As measured, BeSe (F-43m) has a band gap of 4.3 eV (adamantine, 300 K). At the evGW0@PBEsol level, B3 BeSe shows a calculated band gap of 3.7 eV.

At the TASK level, Au1 Cl3 Rb4 in Cmmm shows a mean electron mass of 1.03 m_e.

At the HSE06+D3(BJ) level, Hf2TiTe6 in P-3m1 shows a density of states within about 0.2 eV of the Fermi level of 0.245 states/eV per atom, a shear modulus (Hill average) of 31.88 GPa, a Young's modulus (Hill average) of 74.75 GPa, an elastic constant C11 of 88.67 GPa, an elastic constant C12 of 13.55 GPa and an elastic constant C13 of 17.06 GPa.

At the TM level, Ti2V4CN5 in P3m1 (remark: doubtful: it includes the strain energy of another functional's geometry) shows an energy of formation of -1.1 eV/atom.

According to AM05, ordered Mg$_{0.2}$Cd$_{0.8}$S$_{0.4}$Se$_{0.6}$ in Imm2 has a hole mass (harmonic mean over directions) of 0.298 m_e.

According to r²SCAN, Mg1 Mo2 O4 in Fd$\bar{3}$m has a lattice constant a of 8.523 Å, a density of 6.013 g/cm³ and a mean distance to the nearest neighbour of 1.942 Å.

At the PET-OMat-S (machine-learned potential) level, chalcopyrite ZnGeAs$_2$ (+2.4% biaxial strain parallel to (110)) shows an energy relative to the unstrained cell of 10.92 meV/atom and a mean in-plane stress, positive in tension of 2.956 GPa.

According to PBEsol, Ti2 Zn1 Zr1 in P4mm has a calculated band gap of 0.0 eV.

According to PBEsol, As1 Li1 Pd5 in P4/mmm has a lowest optical phonon at the zone centre (negative if imaginary) of 85.76 cm⁻¹.

At the PBEsol level, Ba2Rh2Ga in R-3m shows a density of states within about 0.2 eV of the Fermi level of 0.672 states/eV per atom, an elastic constant C11 of 68.71 GPa, an elastic constant C12 of 13.20 GPa, an elastic constant C13 of 2.15 GPa, an elastic constant C33 of 16.85 GPa and an elastic constant C44 of -2.77 GPa.

According to SOGGA11, Y4Si3GeO14 in Pm has a mean electron mass of 0.98 m_e.

According to PBEsol+DMFT, V1 W1 Zr1 in Imma has a largest lasting moment of a d shell in the paramagnet of 0.284 μB, a largest instantaneous moment of a d shell of 1.888 μB and a mass enhancement of the quasiparticles of 1.157.